Computed values

clean TiN(100) surface, surface Ti atom (bonded to 5 N, and to Cl of the adsorbate; 0.1 Å below the adsorbate-free surface's top heavy atom; one of 2 alike) beside intact adsorbed SiCl2, coverage 0.86 per nm²
functional: PBEsol ΔSCF on r2SCAN+rVV10 geometries
remark: its lab check passed, but had no case like this
Ti 2p3/2 CLS relative to the substrate component: 0.00 eV